CdZnTe2 (R3m), +2.25% shear strain between [1-100] and [0001] | PBEsol+D3(BJ) | computed energy gap: 0.8 eV
Mg2SnGeN4 (Pmn21), -1.5% uniaxial strain along [100], other dimensions held | HSE06 hybrid DFT | computed smallest valence-to-conduction band gap at the same k-point: 2.862 eV | E_strain: 2.734 meV atom⁻¹ | tension-positive uniaxial stress: -4.657 GPa
Zn2SbN3 (zinc antimony nitride) (Cmc21), in the unit cell of Zn2PN3 | DFT (PBEsol) | min. optical phonon freq. at Γ (imag. as negative): 53.07 1/cm
Cu3Hf2Rh (P4mm) | DFT (PBEsol) | compression modulus: 164 GPa
Ag2HgS4Si (I-42m) | r2SCAN meta-GGA | min. optical phonon freq. at Γ (imag. as negative): 22.88 1/cm
CrSe2Ti (P-31m) | PBEsol+SOC (remark: doubtful) | density of states N(E) averaged over approximately EF ± 0.4 eV: 0.727 states/eV per atom | maximum spin magnetic moment on a single atom: 3.047 μ_B | maximum on-site orbital magnetic moment (absolute value): 0.019 μ_B
ZrGe (zirconium monogermanide) (Pnma) | r2SCAN meta-GGA | heat of formation: -0.9 eV atom⁻¹
ordered Ga0.5Al0.5As (Pmc21) | r2SCAN meta-GGA (remark: without LO-TO splitting) | maximum zone-center phonon frequency (no LO-TO splitting): 366 1/cm
KCaI3 (R-3) | DFT (PBEsol) | heat of formation: -1.7 eV atom⁻¹
Cd2MgS3 (P-3m1), (0001) biaxial strain, ε = +4.5% | r2SCAN meta-GGA | E_strain: 33.98 meV atom⁻¹ | average in-plane stress (tensile positive): 5.891 GPa
Ba3SrAu4Sn2 (C2) | DFT (PBEsol) | compression modulus: 50 GPa
Mo5Ta (Cmmm), at a pressure of 15 GPa | rVV10 | density of states N(E) averaged over approximately EF ± 0.2 eV: 0.493 states/eV per atom
CoV2 (I4/mcm) | HSE06 hybrid DFT | compression modulus: 237 GPa
Fe2PbS4 (I4/m) | DFT (PBEsol) | heat of formation: -0.4 eV atom⁻¹
Ga2N4ScY (C2/m) | N12 | relative permittivity εr (electronic contribution, averaged over directions): 8.995 | long-wavelength refractive index n∞ averaged over polarisation directions: 2.999
YZrCu2In2 (P-6m2) | SOGGA11 | volume: 22 A^3/atom
Hf2InC MAX phase (P63/mmc) | TPSS | computed energy gap: 0.0 eV [lab value: band gap = 0 eV (211 MAX phase, a metal, no gap)]
ordered Si3Sn0.5Ge1.5C (Fmm2) | HSE12s | isotropic aggregate VP: 6.856 km s⁻¹ | polycrystalline shear wave velocity: 3.993 km s⁻¹ | Debye temperature from elastic wave velocities: 499.1 K
In2N6Sc3Y (P3m1), (10-10) plane strained biaxially by +4.5%, remaining dimensions unchanged | HSE06 hybrid DFT (remark: without LO-TO splitting) | maximum zone-center phonon frequency (no LO-TO splitting): 596 1/cm
Sb4Se3 (R-3m), -2% uniaxial strain along [1-100] | DFT-LDA | E_strain: 1.869 meV atom⁻¹ | tension-positive uniaxial stress: -1.089 GPa
Al6Ti2Zr (P6/mmm) | DFT (PBEsol) | compression modulus: 113 GPa
Be2Hg2STe3 (Pmm2), -3% biaxial strain in the (001) plane, other dimensions held | HSE06 hybrid DFT | average distance from each atom to its closest neighbor: 2.459 angstrom | minimum first-shell coordination distance d_min of Hg: 2.537 angstrom | longest Hg bond length in the first coordination shell: 2.750 angstrom
Cl2F4Rb2Ti (C2/m) | DFT (PBEsol) | G_Hill: 7.50 GPa | polycrystalline Young's modulus (Hill): 19.57 GPa | ν_VRH: 0.304 | isotropic aggregate VP: 2.888 km s⁻¹ | polycrystalline shear wave velocity: 1.531 km s⁻¹
CGaV2 (P63/mmc) | BLYP | density of states N(E) averaged over approximately EF ± 0.2 eV: 0.596 states/eV per atom